Computed values

HSE06 on r²SCAN geometries run on low-density amorphous structure of InGaZnO4 at 4.75 grams per cubic centimetre, metal with a share of the trapped electrons at an O vacancy holding one H (charge -1; with two electrons trapped on metals) (remark: such values missed their lab check, which had only other elements; a learned potential made the glass; some sites may ionize in a larger cell; some sites aren't minima in HSE06; some sites include a lasting rearrangement of the glass; most sites are probably less stable than at charge +1) finished: mean magnitude of the ¹¹⁵In quadrupolar coupling constant C_Q over the 11 sites coordinated by 4 O = 244 MHz